Compound  Space group  Method  Remark  Mean first-shell distance at the Se site [angstrom]
Sn3CdSe4  C2/m  rev-vdW-DF2  -  2.907
BiSbSe<sub>3</sub>  No. 12  PBE+D3(BJ)  -  2.928
HfWSe<sub>4</sub>  No. 7  GGA-PBE  -  2.680
SnGe2Se3  Cm  r2SCAN meta-GGA  -  2.910
HgZnSe<sub>2</sub>  No. 3  GGA-PBEsol  -  2.565
InGaAl2Se6  Cm  GGA-PBEsol  -  2.444
InGaSe3  R32  GGA-PBEsol  doubtful: the result may have an error that comes from the set-up or the analysis  2.630
HfZrSe<sub>4</sub>  No. 7  GGA-PBEsol  -  2.717